r2SCAN run on Mo₂ZrHfSi₂ [Pmc2₁] finished: DOS within ~0.4 eV of EF = 0.422 states/eV per atom
LDA run on PbSc₂MgO₆ [P6̄m2] (remark: doubtful) finished: mh* (harmonic average over directions) = 3.455 m0
PET-OMat-S (machine-learned potential) run on ZrTiO4 [Pmn21], -1% biaxial strain in the (001) plane finished: volume per atom = 11.8 Å³ per atom
PET-OMat-S (machine-learned potential) run on In₃AlO₆ [R3], biaxial ε∥ = -0.8%, (0001) plane finished: volume per atom = 11.9 Å³ per atom
rev-vdW-DF2 run on alpha-germanium monosulfide, biaxial ε∥ = -0.5%, (100) plane finished: maximum distance from S to its first-shell neighbors = 2.462 Å, strain perpendicular to the (100) plane = 0.141 %
revPBE run on ZrGeSi₂O₈ [C2] finished: calculated Eg^dir = 4.284 eV
PBEsol run on InGaAlAs3 [Cm], Cm order with 57% unlike pairs finished: mh* (harmonic average over directions) = 0.105 m0
PET-OMat-S (machine-learned potential) run on MnVO4 [Cmmm] finished: Voigt–Reuss–Hill shear modulus = 96.45 GPa, Young's modulus E in the Hill approximation = 249.8 GPa